Computed values

| Formula | Symmetry | Theory | Formation energy per atom [eV per atom] |
|---|---|---|---|
| Lu3InS | Pm-3m | r2SCAN meta-GGA | -0.92 |